[TASK] N on O's site near the interface of amorphous HfO2 on amorphous In3GaZn2O8, 6.4 Å into the amorphous In3GaZn2O8 from interface 1, at a site bonded to 1 Ga + 2 In + 1 Zn (remark: one site in one model; a metastable level in HSE06; the glass itself may hold the carrier; includes a wider rearrangement of the stack; not converged with the cell's size; its depth differs with its charge; the same calculation in HSE06 missed its lab check): ε(+4/+3) − E_VBM, a-In3GaZn2O8 = 0.07 eV
[HSE06] interstitial O near the interface of amorphous Al2O3 on amorphous In3GaZn2O8, 3.4 Å into the amorphous In3GaZn2O8 from interface 2, bonded to 1 In + 1 O + 1 Zn at charge 0, bonded to 1 In + 2 Zn at charge -2 (remark: one site in one model; the glass itself may hold the carrier; the defect moves or rebonds away from this site; not converged with the cell's size; its depth differs with its charge; this method missed its lab check): ε(0/-2) − E_VBM, a-In3GaZn2O8 = 1.39 eV, trap depth below the conduction band of amorphous In3GaZn2O8, 0/-2 transition = 0.88 eV, ε(0/-2) − E_VBM, a-Al2O3 = 1.87 eV, trap depth below the conduction band of amorphous Al2O3, 0/-2 transition = 3.56 eV